* omega-phase Ti, +1.2% shear strain between [11-20] and [1-100]: AM05 density of states N(E) averaged over approximately EF ± 0.2 eV 1.003 states/eV per atom, average vF 2.172 10⁵ m/s
* AgZn5 (space group P-62m, No. 189): WC density of states N(E) averaged over approximately EF ± 0.2 eV 0.163 states/eV per atom